DFT results

According to r2SCAN+D4, a sheet of Al2SeS (R3m) (1 layer) has an electron affinity of 3.92 eV.
At the PW91 level, a (11-20)-oriented surface of Hg2SSe (P3m1) (4.3 Å film) shows an electron affinity of 3.81 eV.
According to SevenNet-l3i5 (machine-learned potential), TiSnS4 (P2/m) (remark: doubtful: it includes the strain energy of another functional's geometry) has a formation energy of -0.79 eV per atom.
According to GGA-PBE, a (110)-oriented surface of cubic GaN (6.4 Å film) has an ionization potential of 5.83 eV. Experimentally, GaN (P63mc) has an ionisation energy of 7.5 eV (p-type; sum of electron affinity and band gap).
According to GGA-PBE, a (100)-oriented surface of Cs2CuNbSe4 (Fddd) (5.7 Å film) has a theoretical band gap of 0.25 eV.
At the r²SCAN level, the (100) surface of Ta2O5 (Cmmm) (3.9 Å film) shows an electron affinity of 3.56 eV. When Ta2O5 (phase not stated) is measured, the electron affinity is 3.3 eV.
At the PBEsol+D3(BJ) level, a (11-20)-oriented surface of Ca2NF (R-3m) (7.1 Å film) shows an ionization potential of 2.92 eV.
According to DFT-LDA, a (10-10)-oriented surface of PtCuSn2 (P-3m1) (14.2 Å film) has a surface energy of 1.12 J/m².
At the r2SCAN+D3(BJ) level, the point defect As_S (site 2 of 3) in ZrTiS3Se (P3m1) (1 in 12) shows a lattice constant a of 3.567 Å, a lattice constant c of 11.62 Å, a mean distance from the doped site to its 3 nearest neighbours of 2.650 Å and a change in volume per atom of -0.872 %.
At the PET-OMAD-S (machine-learned potential) level, a (11-20)-oriented surface of ZrSiC2 (R3m) (8.3 Å film) shows a surface energy of 1.34 J/m².
According to GGA-PBE, N substituting for O (next to 3 Al and 1 Cu) in AgCuAl2O4 (P-6m2) (1 in 16) has a net spin moment of the cell of 1.005 μB and a largest spin moment on one atom of 0.232 μB.
At the MACE-MPA-0 (machine-learned potential) level, TaP (I41md) shows a volume of 15.5 Å³ per atom.
According to rSCAN, w-AlN has a theoretical widest gap near the Fermi level of 4.929 eV and a theoretical gap between filled and empty levels of 4.929 eV. In experiments on it, the band gap is 6.28 eV.
At the GGA-PBEsol level, a (110) film of BaTe (about 10 Å thick, with Cd for the outermost Ba) shows an ionization potential of 5.71 eV.
According to r2SCAN+D3(BJ), HfSnS4 (P3m1) has a lattice constant a of 3.640 Å and a lattice constant c of 11.89 Å.
According to rev-vdW-DF2, GeBi3SbTe7 (P3m1) has a lattice constant a of 4.367 Å and a lattice constant c of 23.91 Å.